Computed values

| crystal | symmetry | case | theory | remark | result |
|---|---|---|---|---|---|
| CoCu2 | Fm-3m, no. 225 | - | GGA-PBE | doubtful: it includes the strain energy of another functional's geometry | formation energy 0.73 eV atom⁻¹ |
| LaScGeI2 | - | atomically thin sheet, at the lattice parameters of LaYGeI2 | GGA-PBEsol | - | ⟨d_NN⟩ 2.990 Å; height difference Δz between the highest and lowest atoms 6.901 Å; average distance from the Sc site to its 6 nearest neighbors 2.933 Å |
| ZnCdSeTe | Pmm2 | +2% uniaxial strain along [010] | GGA-PBEsol | - | largest Se–ligand distance in the first coordination shell 2.648 Å; average strain perpendicular to the loading direction -0.649 % |
| CoPS3 | C2 | - | rVV10 | not the ground state; doubtful | magnetic moment per atom 0.05 μB per atom |
| TiTaRuCo | P4mm, no. 99 | - | r²SCAN | - | magnetic moment per atom 0.44 μB per atom |
| rocksalt cobalt(II) oxide | - | - | r²SCAN | not the ground state | magnetic moment per atom 1.50 μB per atom |
| MgCd2ZnSe4 | Amm2, no. 38 | - | PET-OMAD-S+D3(BJ) (machine-learned potential) | - | K_0 56 GPa |
| α-lithium aluminate | R-3m, no. 166 | uniaxial strain ∥ [0001]: -1% | r²SCAN | - | static dielectric constant ε_0 10.7 |